First-principles data

Calculations on zinc-blende GaSb (space group F-43m) (+1% uniaxial strain along [111]) with DFT-LDA yield an energy relative to the unstrained cell of 0.817 meV/atom and a uniaxial stress, positive in tension of 0.920 GPa.